ZrO₂(001) (monoclinic, hydroxylated, bridging OH at 7.5 nm⁻²), N atom (in C7H11HfN; bonded to 2 C and Hf, and to Zr of the surface) of the adsorbed product of the step O-H* + O-Hf(C5H5)(NMe2)2* → (O)2Hf(C5H5)(NMe2)* + HNMe2 (earlier: HfCp(NMe2)3 binds at O-H and loses NMe2 as HNMe2), θ = 0.93 nm⁻² / HSE06 ΔSCF on r²SCAN+rVV10 geometries (remark: not checked against measurements; the product may have lower forms) / N 1s binding-energy shift relative to gas-phase HfCp(NMe2)3 (N bonded to 2 C and Hf), averaged over 3 atoms of this kind: 0.08 eV
ordered In₀.₂₅Al₀.₇₅As (No. 215), tantalum-on-indium substitution (Ta_In), ordered alloy / r²SCAN with HSE06 band edges (remark: spin-orbit coupling matters here, and is left out; less sure for a partly filled d or f shell) / (+2/+1) CTL above the VBM: 0.52 eV / (+2/+1) CTL below the CBM: 1.63 eV / (+1/0) CTL above the VBM: 0.99 eV / (+1/0) CTL below the CBM: 1.16 eV
the gas-phase ligand exchange MoH(O)2F + SiH4 → MoH2(O)2 + SiH3F / ωB97M-V//ωB97X-D3(BJ) (remark: not checked against measurements) / 298 K activation enthalpy for the singlet channel measured from the separated-reactant asymptote: 60.8 kJ mol⁻¹
α-cristobalite SiO2(101) with 4.9 single silanols per nm², band of the antisymmetric In-C stretch of CH3 bonded to In (one mode per cell) at the reacting site after the step Hf-O-H* + InMe3 → Hf-O-InMe2* + CH4 (earlier: HfCl4 binds at O-H and loses Cl as HCl, then H2O replaces the grafted group's Cl with OH, releasing HCl (three times)), 1.6 nm² cell / r²SCAN+rVV10 (remark: not checked against measurements; the product may have lower forms) / per-cell infrared absorption intensity for light polarized normal to the surface: 9.0 km/mol
Nb_4 on TiN(111):O, with O in all sites of the next N layer, most stable isomer lying flat on the surface / r²SCAN+rVV10 (remark: an idealized termination; the flat form isn't level) / minimum Nb–Nb distance within the cluster: 2.33 Å / shortest distance to a surface O atom: 2.00 Å / sum of the Bader charges of the cluster atoms: 3.31 e / net spin magnetisation of the cluster by Hirshfeld partitioning: 0.4 μ_B / binding energy of the cluster to the surface, relative to the free cluster in the same frozen geometry (positive if bound): 10.27 eV
corundum (alumina), lanthanum–lanthanum defect pair (La_Al–La_Al), global-minimum configuration found for each charge state / HSE06 hybrid DFT (remark: not checked against measurements) / (0/-1) CTL above the VBM: 8.06 eV / pressure coefficient of the (0/-1) charge transition level with respect to the valence band edge: 23 meV/GPa / pressure dependence of the (0/-1) level depth below EC, d(EC − ET)/dP: 29 meV/GPa
WHCl₄⁺ formation from gas-phase WHCl₅ (e⁻ + WHCl₅ → WHCl₄⁺ + Cl + 2e⁻) / CCSD(T)//ωB97X-D3(BJ) (remark: not checked against measurements) / thermochemical threshold at 0 K: 10.33 eV
wurtzite AlN (P63mc), Hf on Al's site next to interstitial H, charge +1, spin 1/2, about Cs symmetry, nucleus: Hf with 5 N at 2.03 to 2.92 Å and 1 H at 2.08 Å, part of the defect, 2.08 Å from the atom with the most spin / HSE06 hybrid DFT (remark: this charge is never the stable one; the isotropic part lacks core polarization) / ¹⁷⁷Hf HFC principal value Aii (lowest in magnitude): 1.34 MHz / ¹⁷⁷Hf HFC principal value Aii (second largest in magnitude): -33.2 MHz / ¹⁷⁷Hf A-tensor eigenvalue of largest magnitude: -33.5 MHz